{"compound": "ZrZnGa", "space_group": "C2/m, #12", "system": "same cell size and shape as ZrAuGa", "method": "r²SCAN", "electron-phonon coupling strength λ": 0.319, "average distance an electron travels between collisions at room temperature [nm]": 6.533}
{"compound": "IrRu3", "space_group": "Cmmm, #65", "method": "r²SCAN", "electron-phonon coupling strength λ": 0.631, "average distance an electron travels between collisions at room temperature [nm]": 6.135}
{"compound": "Ta3Au", "space_group": "Cmmm, #65", "method": "r²SCAN", "electron-phonon coupling strength λ": 0.558, "average distance an electron travels between collisions at room temperature [nm]": 5.145}
{"compound": "SrCaAuAl", "space_group": "Amm2, #38", "method": "r²SCAN", "electron-phonon coupling strength λ": 0.519, "average distance an electron travels between collisions at room temperature [nm]": 4.636}
{"compound": "Ta2WRu", "space_group": "Fm-3m, #225", "method": "GGA-PBEsol", "remark": "doubtful: two programs disagree under PBEsol", "electron-phonon coupling strength λ": 0.128}
{"compound": "Sc4CS2", "space_group": "Cmmm, #65", "system": "same cell size and shape as Y4CS2", "method": "GGA-PBEsol", "electron-phonon coupling strength λ": 0.398, "average distance an electron travels between collisions at room temperature [nm]": 3.233}
{"compound": "NbWSiP", "space_group": "Imm2", "method": "r²SCAN", "remark": "doubtful", "electron-phonon coupling strength λ": 0.085, "average distance an electron travels between collisions at room temperature [nm]": 29.25}
{"compound": "Hf2ZrN", "space_group": "Immm, #71", "system": "same cell size and shape as Hf2TiN", "method": "GGA-PBEsol", "electron-phonon coupling strength λ": 0.469, "average distance an electron travels between collisions at room temperature [nm]": 4.784}
{"compound": "rock salt TiN", "space_group": "Fm-3m, #225", "system": "[001], [110] shear strain component = +2.4%", "method": "r²SCAN", "electron-phonon coupling strength λ": 0.754, "average distance an electron travels between collisions at room temperature [nm]": 3.773}
{"compound": "Li2AuGa", "space_group": "F-43m, #216", "method": "r²SCAN", "electron-phonon coupling strength λ": 0.476, "average distance an electron travels between collisions at room temperature [nm]": 10.61}
{"compound": "HfTi3CN3", "space_group": "Pm-3m, #221", "method": "r²SCAN", "electron-phonon coupling strength λ": 0.602, "average distance an electron travels between collisions at room temperature [nm]": 4.840}
{"compound": "Zr2W2C3", "space_group": "Imm2, #44", "system": "same cell size and shape as Ti2W2C3", "method": "r²SCAN", "electron-phonon coupling strength λ": 0.561, "average distance an electron travels between collisions at room temperature [nm]": 4.464}
{"compound": "Ca2AuNi2", "space_group": "Immm", "method": "r²SCAN", "electron-phonon coupling strength λ": 0.162, "average distance an electron travels between collisions at room temperature [nm]": 13.87}
{"compound": "Sr2Ag3In", "space_group": "Cm, #8", "system": "same cell size and shape as Ba2Ag3In", "method": "GGA-PBEsol", "electron-phonon coupling strength λ": 0.380, "average distance an electron travels between collisions at room temperature [nm]": 5.530}
{"compound": "TaRuPtCu", "space_group": "Pmmm", "method": "r²SCAN", "electron-phonon coupling strength λ": 0.107, "average distance an electron travels between collisions at room temperature [nm]": 31.42}
{"compound": "ordered Hf0.5Ti0.5Mo", "space_group": "Fm-3m, #225", "method": "r²SCAN", "remark": "doubtful", "electron-phonon coupling strength λ": 1.842, "average distance an electron travels between collisions at room temperature [nm]": 1.560}
{"compound": "Ti2Al", "space_group": "Cmcm, #63", "method": "r²SCAN", "electron-phonon coupling strength λ": 0.508, "average distance an electron travels between collisions at room temperature [nm]": 2.788}
{"compound": "IrO2", "space_group": "P42/mnm, #136", "system": "+2% [100] uniaxial strain, lateral dimensions fixed", "method": "GGA-PBEsol", "electron-phonon coupling strength λ": 0.158, "average distance an electron travels between collisions at room temperature [nm]": 15.38}
{"compound": "Li2AuIn", "space_group": "F-43m, #216", "method": "r²SCAN", "electron-phonon coupling strength λ": 0.467, "average distance an electron travels between collisions at room temperature [nm]": 11.11}
{"compound": "Sc2Ru3Ga", "space_group": "Cmmm, #65", "system": "same cell size and shape as Sc2Ru3Sn", "method": "r²SCAN", "electron-phonon coupling strength λ": 0.496, "average distance an electron travels between collisions at room temperature [nm]": 4.845}
{"compound": "La2Ir", "space_group": "Pnnm", "method": "r²SCAN", "electron-phonon coupling strength λ": 0.595, "average distance an electron travels between collisions at room temperature [nm]": 3.342}
{"compound": "VW2C2N", "space_group": "Amm2, #38", "system": "same cell size and shape as NbW2C2N", "method": "GGA-PBEsol", "remark": "doubtful", "electron-phonon coupling strength λ": 0.104, "average distance an electron travels between collisions at room temperature [nm]": 21.42}
{"compound": "MnP-type NiGe", "system": "-3% uniaxial strain parallel to [010]", "method": "r²SCAN", "electron-phonon coupling strength λ": 0.250, "average distance an electron travels between collisions at room temperature [nm]": 11.58}
{"compound": "ordered Ta0.5Nb0.5Co3", "space_group": "Fm-3m, #225", "system": "(110)-plane biaxial strain: +1%", "method": "GGA-PBEsol", "electron-phonon coupling strength λ": 0.192, "average distance an electron travels between collisions at room temperature [nm]": 9.089}